| formula | space group | method | remark | mixing energy relative to RuAl and RuSi in the Pm-3m structure [meV/atom] |
|---|---|---|---|---|
| Ru4Al3Si (ruthenium aluminum silicide) | Im-3m | optB88-vdW | doubtful: it includes the strain energy of another functional's geometry | -41.11 |